First-principles data

crystal & system & method & ionization energy [eV] \\
\hline
wolframite NiWO$_{4}$(001) slab & 5.0 Å film & LAK & 7.29 \\